MnNaSbO3 (P-1, No. 2)
functional: r2SCAN+U
magnetic moment per atom: 0.00 Bohr magnetons per atom